DFT results

NaCl(100)/ZnSnP2(100) interface by r2SCAN+rVV10 with HSE06 band edges => E_v(NaCl) - E_v(ZnSnP2) -2.07 eV, E_c(NaCl) - E_c(ZnSnP2) 2.90 eV